Simulation summary

compound & space group & system & method & remark & result \\
\hline
trigonal InBAs₂ & P3m1 & - & LDA & - & mean atomic volume 19.8 Å³ per atom \\
SrNbO3 & P4/mbm & on the lattice of SrRuO3 & LDA & - & DOS within ~0.2 eV of EF 0.229 states/eV per atom \\
1T-palladium diselenide & P3̄m1 & - & optB88-vdW & - & DOS within ~0.2 eV of EF 0.413 states/eV per atom; average Fermi velocity 5.111 10⁵ m/s \\
Cd2SbBr & R-3m & - & PET-OMat-S (machine-learned potential) & without LO-TO splitting & maximum zone-center phonon frequency (no LO-TO splitting) 113 cm⁻¹ \\